Calculated properties

1. MoHCp(CO)3 adsorbed on Mo(110) precovered with 9.1 NH per nm², 1.75 nm² cell: r²SCAN+rVV10//rev-vdW-DF2 (remark: the same calculation in rev-vdW-DF2 missed its lab check on clean surfaces; an adsorbed state may be short-lived; it may split as it lands; the layer has a lower arrangement that the search missed) adsorption energy, with more negative values meaning stronger binding -4.81 eV, ΔΔE_ads vs. clean surface (positive = weaker binding) 1.17 eV
2. O vacancy in the vicinity of the a-Al2O3/a-ZrO2 interface, 3.2 Å deep in the a-ZrO2 layer measured from interface 1, bonded to 3 Zr: HSE06 hybrid DFT (remark: one site in one model; a metastable level; the glass itself may hold the carrier; this method missed its lab check; includes rebonding) unrelaxed trap level (0 → +1, initial-state geometry) above the valence band top of amorphous ZrO2 3.03 eV, structural relaxation energy after vertical charging, q = 0 to q = +1 1.32 eV, configuration coordinate displacement ΔQ for the +1/0 transition 16.2 amu^½ Å
3. Ge (space group Fd-3m), Pb replacing Ge at a full screw dislocation, Burgers vector 1/2⟨110⟩, line along ⟨110⟩, core structure: glide set, reconstructed with a double period, one defect per 16.1 Å of line: dielectric-dependent r²SCAN hybrid on r²SCAN geometries (remark: the same calculation in r2SCAN missed its lab check in Si; the clean core has a lower form, which was corrected for; an electronic state is unsure) defect–dislocation binding energy for q = 0, positive for attraction 0.34 eV
4. amorphous In-Ga-Zn oxide (In:Ga:Zn = 5:1:6), O atom (bonded to 3 In and 1 Zn; 3.19 Å from the defect) at an O vacancy (charge 0; the missing O was bonded to 2 In and 2 Zn; nearest metals In at 1.8 Å, In at 1.9 Å, Zn at 2.0 Å, Zn at 2.6 Å and Ga at 3.7 Å): LAK on r²SCAN geometries (remark: such values missed their lab check; a learned potential made the glass) ¹⁷O C_Q -1.35 MHz
5. CoFe (space group Pm-3m), under uniaxial tension along [100], all other stress components relaxed: DFT (PBEsol) total magnetisation of a 2-atom cell strained 0% in tension 4.46 μB, total magnetisation of a 2-atom cell strained 1% in tension 4.46 μB, total magnetisation of a 2-atom cell strained 2.5% in tension 4.46 μB, total magnetisation of a 2-atom cell strained 5% in tension 4.45 μB, total magnetisation of a 2-atom cell strained 7.5% in tension 4.43 μB, total magnetisation of a 2-atom cell strained 10% in tension 4.37 μB
6. amorphous gallium zinc oxide with an atomic Ga:Zn ratio of 2:1, Ga atom (bonded to 4 O; to 5 O without the defect; 3.10 Å from the defect) at interstitial H (charge +1; as a hydroxyl; nearest metals Ga at 2.4 Å, Zn at 2.5 Å, Zn at 2.6 Å, Ga at 2.7 Å and Ga at 3.0 Å): LAK on r²SCAN geometries (remark: such values missed their lab check; a learned potential made the glass; includes a lasting rearrangement of the glass) NQCC C_Q for Ga-71 -11.8 MHz
7. 5-fold site on the GaF3(01-12) surface, reaction Ga(CF3COO)2* + F* + CF3COOH(g) → Ga(CF3COO)3* + HF(g) at a top Ga atom (originally bonded to 5 F), cell area 2.01 nm²: r²SCAN+rVV10 (remark: not checked against measurements; a state may be metastable) reaction energy of the ligand's uptake 0.52 eV
8. Si2Ta (space group P6222), Nb on the Si site (NbSi), element-rich limits at μi = μi(pure element) or where a vacancy formation energy reaches zero, other compounds neglected: r2SCAN meta-GGA (remark: not checked against measurements) solution energy of Nb under Ta-rich conditions, relative to bulk Nb 1.35 eV, solution energy of Nb under Si-rich conditions, relative to bulk Nb 2.04 eV
9. amorphous In-Ga-Zn oxide (In:Ga:Zn = 1:3:2), Ga atom (bonded to 4 O at 1.84 to 1.88 Å), defect-free, quenched sample 8: r2SCAN meta-GGA (remark: such values missed their lab check; a learned potential made the glass) NQCC C_Q for Ga-71 18.4 MHz, EFG asymmetry parameter η 0.48
10. OH-terminated amorphous SiO2 (4.1 OH nm⁻²), C atom (in C2H6NSi; bonded to 2 H, N and Si) of the adsorbed product of the step O-SiH(NMe2)2* → O-SiH(NMeCH2)* + HNMe2 (earlier: SiH(NMe2)3 binds at O-H and loses NMe2 as HNMe2), adsorbed at a surface density of 0.69 × 10¹⁴ per cm²: PBEsol ΔSCF on r²SCAN+rVV10 geometries (remark: not checked against measurements; one small patch, and a learned potential made the glass; the surface is metastable, as it has a lower form; the product may have lower forms) C 1s core-level shift relative to C bonded to 3 H and N in gas-phase SiH(NMe2)3 -0.23 eV
11. Si-Si bond of SiF-Si at a corner of an H-terminated ten-atom silicon cluster (a (111) surface model), oxidized by the ClO⁻ anion in water, extra explicit H2O: 3, etchant: 1 M, path: alternative to the lowest found, mechanism: one-step oxidation: ωB97M-V/C-PCM//B3LYP-D4 (remark: this method missed its lab check; rough, as a constrained structure stands in for a saddle; only the oxidant's O transfer was searched, and its Cl transfer may be much faster) Gibbs free energy of activation ΔG‡ at 25 °C for the greatest climb from the reactants or any previously reached minimum 50.3 kJ mol⁻¹
12. Pt(111) with adsorbed CCHCHCCO: rev-vdW-DF2 net Bader charge of the adsorbate -0.26 e, adsorption-induced work function shift Δφ for a surface area of 1.29 nm² per adsorbate -0.38 eV, highest harmonic vibrational frequency of the adsorbate 3097 cm-1
13. H2 adsorbed on Al-terminated RuAl(100) precovered with 5.6 I per nm², 1.07 nm² cell: rev-vdW-DF2 (remark: a stray imaginary mode, so a lower structure may lie near) net Bader charge of the adsorbate -0.01 e, work function shift upon adsorption -0.01 eV, highest harmonic vibrational frequency of the adsorbate 4271 cm-1
14. F diffusion into the Si-terminated (112) surface of tetragonal MoSi2, F overlayer of areal density 9.7 nm⁻² (8 atoms per cell), most weakly held atom penetrating from its optimal site no more than 2.15 Å beneath the surface to its optimal site 2.15 to 4.3 Å beneath it, remainder left adsorbed: rev-vdW-DF2 (remark: not checked against measurements; a whole plane shifted sideways, so it may depend on the slab's size; a lower route may have been missed) overall activation barrier Ea (not ZPE-corrected) 1.23 eV, shift in activation energy due to zero-point vibrations -0.01 eV, pre-exponential factor at 300 °C 4.9e+12 s⁻¹
15. amorphous indium gallium oxide with an atomic In:Ga ratio of 3:1, In atom (with a share of the trapped electrons; neighbours O at 2.12, 2.15, 2.18, 2.22 and 2.61 Å; nearest metal Ga at 2.61 Å; 3.73 Å from the defect) at interstitial H (charge -1; as a hydroxyl; nearest metals Ga at 2.3 Å, In at 2.4 Å, Ga at 2.6 Å, In at 2.6 Å and In at 3.4 Å): r2SCAN meta-GGA (remark: a learned potential made the glass; it may ionize in a larger cell; metals trap two of the electrons, and in HSE06 such forms are almost never as stable as charge +1) increase in s-electron count within the atomic sphere relative to the same atom without the defect 0.11
16. bare wurtzite ZnO(10-10), reaction Si2Cl6 → SiCl3* + SiCl3* (dissociative adsorption; SiCl3 = trichlorosilyl), 1.34 nm² cell: transition-state theory on rev-vdW-DF2//r²SCAN+rVV10 (remark: r2SCAN+rVV10 missed its lab check on barriers) log k (base 10, s⁻¹) referenced to the adsorbed state, T = 100 °C 8.5, log k (base 10, s⁻¹) referenced to the adsorbed state, T = 200 °C 9.4, log k (base 10, s⁻¹) referenced to the adsorbed state, T = 300 °C 9.9, log k (base 10, s⁻¹) referenced to the adsorbed state, T = 400 °C 10.3
17. diamond (C), Mg-O pair (MgC–OC), charge +1, spin 3/2, about Cs symmetry, nucleus: Mg with 1 O at 1.72 Å and 10 C at 1.87 to 2.58 Å, part of the defect, 2.35 Å from the atom with the most spin: r²SCAN on HSE06 geometries (remark: the ground state is unsure) CQ(²⁵Mg) -22.8 MHz, spin-up minus spin-down electron count in the atom's Voronoi cell 0.125 electrons
18. GaInO4Zn (space group P2/m), W-O pair (W_In–O_i), cations ordered, In site, first shell of 6 O with mean distance 2.19 Å, m_tot = 1 μB at q = +2 and 0 μB at q = +1, metastable (not lowest-energy) state at q = +2: DD-r²SCAN + one-dimensional multiphonon theory with HSE06 coupling (remark: one charge is never the lowest (negative U); the carrier changes its orbital on the way; from an extrapolated curve; other routes probably dominate; such values missed their lab check badly, and real capture can be far faster) direct nonradiative multiphonon hole capture cross section at T = 300 K, initial charge state +1 1.1e-19 cm²
19. Cu (space group Fm-3m), Mn-O pair (Mn on Cu's site and interstitial O), 108-site supercell, 4.07 Å apart, sharing 1 host neighbour, O beside 6 Cu: r2SCAN meta-GGA μ(Mn) 3.92 μB, μ(O) 0.00 μB
20. Y on Ni's site in amorphous Ni50Ta50, mean over sites: r2SCAN meta-GGA (remark: not checked against measurements; a learned potential made the glass; only 2 sites gave a value) ΔE_sub, reference: bulk Y, bulk Ni 2.60 eV
21. Mo-site Al at the commensurate MoSi2(110)/TaN(0001) heterointerface, with tetragonal MoSi2 and N-terminated TaN of WC type, substituting for Mo on the interface plane, one solute atom per 0.71 nm², matched at 4:9 surface cells, rotated by 0.1°, TaN strained by 2.8% and 2.5%: r2SCAN meta-GGA (remark: not checked against measurements; an idealized interface, with no sites tried inside the TaN; a lower, rearranged form isn't counted; may not be fully relaxed) solute binding energy relative to a substitutional site in bulk MoSi2, negative if bound -4.15 eV
22. product complex for the gas-phase protonolysis reaction Nb(CH3O)5 + HCl → Nb(CH3O)4Cl + CH3OH, S = 0: PBE0-D3(BJ)//ωB97X-D3(BJ) (remark: not checked against measurements) H(298 K) − ΣH(free reactants, 298 K) -97.6 kJ mol⁻¹
23. β-Si3N4(0001) surface with 6.0 OH and 6.0 NH groups per nm², C atom (in C2H5Zn; bonded to 2 H, C and Zn) of the adsorbed product of the step O-H* + ZnEt2 → O-ZnEt* + C2H6, adsorbed at a surface density of 0.67 × 10¹⁴ per cm²: r²SCAN+rVV10 (remark: the surface is metastable, as it has a lower form; the product may have lower forms) r(C-H) 1.09 Å, d(C–C) 1.53 Å, r(C-Zn) 1.90 Å, z − z(top heavy atom of the adsorbate-free surface) 2.7 Å
24. InAlP2 (P-4m2) with Be on 12.5% of the In sites (1.4×10²¹ cm⁻³), ordered alloy, periodic array of neutral dopants, at the undoped r2SCAN lattice, no spin-orbit coupling: r2SCAN meta-GGA (remark: not checked against measurements) relative band velocity at EF (doped/undoped, with the dopant-array band-folding correction) 1.01, spectral weight retained by the unfolded band at EF 96 %, Be character of the band at the Fermi surface 1.3 %, Fermi-surface band character from the original atom on the dopant site, before substitution 2.2 %